Computed values

Task: estimate the GGA-PBE result for tetragonal InAgTi2 [P4mm] (+1% uniaxial deformation along [100]).
Answer: density of states within about 0.2 eV of the Fermi energy 0.926 states/eV per atom and mean carrier speed at the Fermi energy 2.717 10⁵ m/s

Q: What does GGA-PBEsol give for InNbO4 [Cmmm]?
A: The formation energy from the elements is -2.30 eV atom⁻¹.

Q: What does SevenNet-l3i5 (machine-learned potential) give for TaWAl10 [P312] (-2.4% uniaxial strain along [11-20])?
A: The energy difference ΔE with respect to the unstrained lattice is 2.684 meV/atom and the σ_uniaxial (tensile > 0) is -2.207 GPa.

Q: What does GGA-PBEsol give for orthorhombic AlGaSc2N4 [Imm2] (+1.5% uniaxial deformation along [010])?
A: The cell volume per atom is 10.3 A^3/atom.

Task: estimate the HSE06@PBE result for CdZnS2 [R3m].
Answer: theoretical energy gap 2.21 eV

Task: estimate the r2SCAN meta-GGA result for HfTiMo2S8 [C2/m].
Answer: average distance from the Mo site to its 6 nearest neighbors 2.430 Å

Q: What does PET-OMat-S (machine-learned potential) give for CoPtGeSi [Pm]?
A: The lowest zone-centre optic mode frequency (negative when imaginary) is 74.40 cm⁻¹.

Q: What does EAM (force field) give for Fe3CoPdNi [Amm2] (-0.75% uniaxial strain along [001])?
A: The energy difference ΔE with respect to the unstrained lattice is 0.079 meV/atom and the σ_uniaxial (tensile > 0) is -0.269 GPa.

Task: estimate the PBE+U result for triclinic V2Fe2BaO8 [P1].
Answer: cell parameter a 5.177 Å, b 5.182 Å and unit-cell parameter c 8.220 Å

Task: estimate the GGA-PBEsol result for a sheet of In2SeS (+1.5% biaxial strain in its plane) (remark: doubtful).
Answer: ionization potential (IP) 6.11 eV

Task: estimate the r2SCAN+D3(BJ) result for orthorhombic Mo3WS6Te2 [Imm2] (remark: doubtful: two programs disagree under rev-vdW-DF2).
Answer: direction-averaged hole mass mh (harmonic mean) 2.916 m₀

Q: What does GGA-PBE give for tetragonal TiHfSrBaO6 [P4/nmm] (biaxially strained by -1.5% in the (001) plane)?
A: The energy difference ΔE with respect to the unstrained lattice is 6.923 meV/atom and the direction-averaged in-plane stress σip (positive for tension) is -5.595 GPa.

Task: estimate the PBE+U result for trigonal Mn2NaF6 [P321].
Answer: theoretical k-mesh bandgap (can be wider than the actual bandgap, values under 0.1 eV given as 0) 0.30 eV

Q: What does PET-MAD-S 1.6 (machine-learned potential) give for B2NP [R3m]?
A: The cell volume per atom is 8.8 A^3/atom.

Q: What does PBE+D3(BJ) give for trigonal Ga3In9Se6TeS5 [P31m] (biaxially strained by -2% in the (0001) plane)?
A: The electron effective mass is 0.13 m₀.

Q: What does PBE+D3(BJ) give for cubic AlInO3 [Pm-3m] (3 GPa)?
A: The cell volume per atom is 9.9 A^3/atom.